Task: estimate the r2SCAN result for Ni3YSi (P4mm, #99).
Answer: unscreened Drude plasma energy 4.42 eV, smallest principal Drude plasma energy ħω_p 4.27 eV, lowest-energy plasmon 15.91 eV, Q_LSP (−ε′/ε″) at 633 nm 0.42, solar absorptance α_s (opaque) 35 % and light transmittance τ_v of a 10 nm layer 25 %

Q: What does r2SCAN give for Pt3Pd2Sr (P6/mmm, #191)?
A: The imaginary part of the dielectric constant due to interband transitions at 3 eV is 11 and the imaginary part of the dielectric constant due to interband transitions at 5 eV is 4.4.

Task: estimate the r2SCAN result for Sr2(O2)F2 (C2/m).
Answer: mean Bader charge on strontium atoms 1.67 e, mean Bader charge on oxygen atoms -0.80 e and mean Bader charge on fluorine atoms -0.86 e

Task: estimate the r2SCAN result for ordered Sr0.5Ca0.5La (R3m, #160).
Answer: Fermi-level DOS projected onto Sr 4d orbitals (per eV per Sr atom) 0.71, Fermi-level DOS projected onto Ca 3d orbitals (per eV per Ca atom) 0.38, Fermi-level DOS projected onto La 5d orbitals (per eV per La atom) 0.70 and Fermi-level DOS projected onto La 4f orbitals (per eV per La atom) 0.076

Task: estimate the r2SCAN result for Cs2ZnRuC6N6 (Fm-3m, #225).
Answer: average Bader volume of Cs 41.1 Å^3, average Bader volume of Zn 8.7 Å^3, average Bader volume of Ru 12.7 Å^3, average Bader volume of C 11.2 Å^3 and average Bader volume of N 20.6 Å^3

Task: estimate the r2SCAN result for Re24Zr5 (I-43m, #217).
Answer: minimum Re–Re interatomic distance 2.51 Å and d_NN(Zr–Re) 2.78 Å

Task: estimate the r2SCAN result for Ba3ZnRuIrO9 (P-3m1).
Answer: splitting between the top valence band and the next same-spin band 0.01 eV

Task: estimate the r2SCAN result for Al2Ti4CO (P-3m1, #164).
Answer: imaginary part of the dielectric constant due to interband transitions at 3 eV 12 and imaginary part of the dielectric constant due to interband transitions at 5 eV 13

Q: What does r2SCAN give for Ni2Mn3 (P4/mmm, #123)?
A: The imaginary part of the dielectric constant due to interband transitions at 3 eV is 11 and the imaginary part of the dielectric constant due to interband transitions at 5 eV is 7.7.

Task: estimate the r2SCAN result for Al5Pt2Ba (Immm, #71).
Answer: principal component of the electric field gradient at the barium site 12.4 ×10²¹ V/m², quadrupole asymmetry parameter for barium 0.42, absolute value of the nuclear quadrupole coupling constant of barium 71.0 MHz and highest pure quadrupole resonance frequency of barium 36.5 MHz

Q: What does r2SCAN give for Ti9C2N4 (P-3c1, #165)?
A: The reflectivity (450 nm) is 44 %, the reflectivity (550 nm) is 48 %, the reflectivity (633 nm) is 51 % and the reflectivity (650 nm) is 51 %.

Q: What does r2SCAN give for Sc2Y2O (P4/mmm, #123)?
A: The density of electronic states at ε_F is 1.04 per eV per atom.

Q: What does r2SCAN shifted to the HSE06 gap + SOC give for Al3TlCs2F12 (R-3m, #166)?
A: The absorption threshold for vertical transitions at α = 1 μm⁻¹ is 6.42 eV, the calculated absorption threshold measured from the band-gap energy is 0.08 eV, the absorption threshold for vertical transitions at α = 10 μm⁻¹ is 6.42 eV, the α at 589 nm (direct transitions only) is 0.00 per μm and the limiting efficiency of a 0.5-micrometre-thick solar cell based on the direct absorption spectrum is 0.0 %.

Task: estimate the r2SCAN+U result for alpha-FeLiPO4.
Answer: average Bader volume of Li 3.3 Å^3, average Bader volume of Fe 10.2 Å^3, average Bader volume of P 2.8 Å^3 and average Bader volume of O 14.5 Å^3

Task: estimate the r2SCAN+rVV10 result for BaCs6I8 (R-3, #148).
Answer: average Bader volume of Cs 40.3 Å^3, average Bader volume of Ba 29.1 Å^3 and average Bader volume of I 58.7 Å^3

Q: What does r2SCAN+rVV10 give for PtK2Te2 (Immm, #71)?
A: The average Bader volume of K is 23.3 Å^3, the average Bader volume of Pt is 28.9 Å^3 and the average Bader volume of Te is 46.0 Å^3.

Q: What does r2SCAN give for Zr3NiRhPdAl3 (P-6)?
A: The d_NN(Ni–Al) is 2.46 Å, the d_NN(Pd–Al) is 2.74 Å and the d_NN(Zr–Rh) is 2.74 Å.

Q: What does r2SCAN give for TaCsB2O6 (Pmn21, #31)?
A: The elastic stiffness C11 is 188 GPa, the elastic stiffness C12 is 54.0 GPa, the elastic stiffness C13 is 65.8 GPa, the elastic stiffness C22 is 139 GPa, the elastic stiffness C23 is 49.8 GPa and the elastic stiffness C33 is 154 GPa.

Task: estimate the r2SCAN result for Ir2Ni3Fe3 (Immm, #71).
Answer: d_NN(Fe–Ni) 2.50 Å, minimum Ni–Ni interatomic distance 2.51 Å and d_NN(Fe–Ir) 2.58 Å

Q: What does r2SCAN+U give for VTa2Mg2O8 (C2/c, #15)?
A: The hole effective mass along b is 5.5 m_0 and the hole effective mass along c is 29 m_0.

Task: estimate the r2SCAN result for Ga6Ag5Ca3 (Immm, #71).
Answer: mean Bader charge on calcium atoms 1.40 e, mean Bader charge on silver atoms -0.65 e and mean Bader charge on gallium atoms -0.16 e

Q: What does r2SCAN+rVV10 give for Rb5AtCl4 (C2/m, #12)?
A: The m_e* is 0.40 m_0.

Q: What does r2SCAN give for Gd5Si4 (Pnma, #62)?
A: The minimum Si–Si interatomic distance is 2.45 Å and the d_NN(Gd–Si) is 2.90 Å.

Task: estimate the r2SCAN result for monoclinic ThC2.
Answer: elastic stiffness C11 217 GPa, elastic stiffness C12 85.4 GPa, elastic stiffness C13 95.0 GPa, elastic stiffness C22 176 GPa, elastic stiffness C23 100 GPa and elastic stiffness C33 169 GPa

Q: What does r2SCAN+rVV10 give for Rb3Dy3US8 (R-3m)?
A: The d_NN(U–S) is 2.72 Å, the d_NN(Dy–S) is 2.74 Å and the d_NN(Rb–S) is 3.32 Å.

Task: estimate the HSE06 result for Ba2AmSnO6 (Fm-3m).
Answer: calculated direct gap E_g^dir 2.71 eV

Task: estimate the r2SCAN+U result for FeSrTeO6 (P-31c, #163).
Answer: m_e* 1.80 m_0

Q: What does r2SCAN+rVV10 give for Sr4GeTeI2 (P2/m, #10)?
A: The hole effective mass along b is 0.29 m_0, the effective mass of holes in a direction inclined at 4° to [101] is 5.4 m_0 and the effective mass of holes in a direction inclined at 4° to [10−1] is 29 m_0.

Q: What does r2SCAN give for IrLiB (Fddd, #70)?
A: The E_form is -0.57 eV/atom.

Q: What does r2SCAN+rVV10 give for Ca5GeBi2 (Pnma)?
A: The effective hole mass parallel to a is 0.24 m_0, the hole effective mass along c is 1.1 m_0 and the hole effective mass along b is 3.0 m_0.

Q: What does r2SCAN give for AlPdLu (P-62m, #189)?
A: The free-carrier plasma frequency is 4.78 eV, the v_F,rms is 5.46 ×10⁵ m/s, the ρ_0λ product is 12.5 ×10⁻¹⁶ Ω m², the plasma frequency along the direction where it is lowest is 4.06 eV, the plasma frequency along the direction where it is highest is 5.97 eV and the ρ × λ (best axis) is 7.87 ×10⁻¹⁶ Ω m².

Q: What does r2SCAN give for Zr2Fe7 (C2/m)?
A: The minimum Fe–Fe interatomic distance is 2.43 Å and the d_NN(Zr–Fe) is 2.85 Å.